DFT results

Compound, Symmetry, Case, Functional, Remark, E_surf [J/m^2]
Cs2Ge3Hf2O16Ta2, "Cmm2, no. 35", (221) surface, DFT-r2SCAN, -, 0.80
ZnRh2O4, Fd-3m, (211) surface, DFT-r2SCAN, may be polar, 1.90
YNi2InO7, P4122, "(110) surface, no spin", r²SCAN+U, -, 2.21
HfSnS3, P21/c, (100) surface, DFT-r2SCAN, -, 0.17
B2O6Rb3Sc, "Fd-3m, no. 227", (110) surface, DFT-r2SCAN, -, 0.49
MgTeS3, P63, (10-10) surface, r²SCAN+rVV10, -, 0.39
AgCa3HgN3, "I4mm, no. 107", (110) surface, r²SCAN+rVV10, -, 0.83
tin sesquiselenide (Sn2Se3), "R-3, no. 148", (10-11) surface, DFT-r2SCAN, -, 0.21
ScZr3Os4, Im-3m, (110) surface, DFT-PBEsol, -, 2.66
Ca2LaO6Ta, "P2_1, no. 4", (011) surface, DFT-r2SCAN, -, 1.26
CIPS (copper indium phosphorus sulfide), "Cc, no. 9", (023) surface, r²SCAN+rVV10, may be polar, 0.43
Ta3N, Immm, (011) surface, r²SCAN+rVV10, -, 3.24
PPd, "P6_3/mmc, no. 194", (10-11) surface, DFT-r2SCAN, -, 0.64
yttrium oxyorthogermanate (Y2GeO5), "Pnma, no. 62", (110) surface, DFT-r2SCAN, -, 1.02
ordered Hf0.25Zr0.75N, "P-3m1, no. 164", (10-11) surface, DFT-r2SCAN, -, 2.21
Al2Ge2Os3Si, "P-4n2, no. 118", (100) surface, DFT-r2SCAN, -, 2.32
AuCuSc, "Cmcm, no. 63", (021) surface, r²SCAN+rVV10, -, 1.64
Ge8O2Sr, "P-3m1, no. 164", (10-11) surface, DFT-r2SCAN, -, 1.02
AlCaSi, "Pnma, no. 62", (112) surface, DFT-r2SCAN, -, 0.73
Ge2LiSbTe4, "R3m, no. 160", (01-18) surface, r²SCAN+rVV10, -, 0.37
C2TaZr, "R-3m, no. 166", (10-14) surface, DFT-PBEsol, -, 1.78
Ca2PtInGaAs3, P-6m2, (10-10) surface, r²SCAN+rVV10, -, 1.04
germanium(IV) oxide (GeO2), "C2/m, no. 12", (100) surface, DFT-r2SCAN, -, 0.90
Ag2AsS3, Cm, (11-1) surface, DFT-r2SCAN, -, 0.23